DFT results

TlNF (space group P2₁/c, No. 14) | r2SCAN+rVV10 | EFG V_zz (F): 0.88 ×10²¹ V/m² | (V_xx − V_yy)/V_zz at the F site: 0.02
Cs2Yb2BiAs (space group P4mm) | r2SCAN+rVV10 | cesium 5p occupation number per atom: 5.9 | band center ε_5p − E_VBM of occupied Cs states: -10.83 eV | ytterbium 5d occupation number per atom: 1.5 | ytterbium 4f occupation number per atom: 13.9 | band center ε_4f − E_VBM of occupied Yb states: -0.07 eV | bismuth 6s occupation number per atom: 1.6